Br4K2RbTl (space group P2/m, No. 10), on the lattice of RbK2TlCl4 | DFT (r2SCAN) | nearest-neighbor distance averaged over all atoms 3.172 angstrom | mean Br-site bond distance (CN = 6) 3.204 angstrom
CuGaMg2Sr (space group I4mm, No. 107), on the lattice of SrMg2AuGa | DFT (r2SCAN) | nearest-neighbor distance averaged over all atoms 2.779 angstrom | mean Cu-site bond distance (CN = 5) 2.723 angstrom
SrZnOS (space group P63mc), on the lattice of BaZnOS | DFT (r2SCAN) | nearest-neighbor distance averaged over all atoms 2.198 angstrom
F6VZn (space group P312, No. 149), on the lattice of ZnNbF6 | DFT (r2SCAN) | nearest-neighbor distance averaged over all atoms 1.889 angstrom | mean V-site bond distance (CN = 6) 1.863 angstrom
BaCa4Te5 (space group I4/mmm, No. 139), on the lattice of Ca4PbTe5 | DFT (r2SCAN) | nearest-neighbor distance averaged over all atoms 3.139 angstrom | mean Ba-site bond distance (CN = 6) 3.266 angstrom
AuCaSiZn2 (space group I4mm, No. 107), -3.6% uniaxial strain along [100], other dimensions held | DFT (r2SCAN) | nearest-neighbor distance averaged over all atoms 2.574 angstrom | shortest center-to-vertex distance in the Ca coordination polyhedron 3.111 angstrom | distance from calcium to the furthest atom in its first coordination sphere 3.565 angstrom
NiSi2 (space group Fm-3m), +2.25% biaxial strain in the (110) plane, other dimensions held | DFT (r2SCAN) | nearest-neighbor distance averaged over all atoms 2.358 angstrom | shortest center-to-vertex distance in the Si coordination polyhedron 2.358 angstrom | distance from silicon to the furthest atom in its first coordination sphere 2.375 angstrom
caesium bismuth bromide perovskite, +3% biaxial strain in the (0001) plane, other dimensions held | hybrid DFT (HSE06) | nearest-neighbor distance averaged over all atoms 3.085 angstrom | shortest center-to-vertex distance in the Br coordination polyhedron 2.731 angstrom | distance from bromine to the furthest atom in its first coordination sphere 3.031 angstrom